crystal & space group & method & n(0) & high-frequency dielectric constant & optical constant n at 589 nm & birefringence Δn at long wavelengths & birefringence (λ = 589 nm) & constringence \\
\hline
KNaFeBr$_{4}$ & P2$_{1}$ & r²SCAN+U+rVV10 shifted to the HSE06 gap & 1.74 & 3.04 & 1.78 & 0.018 & 0.020 & 29 \\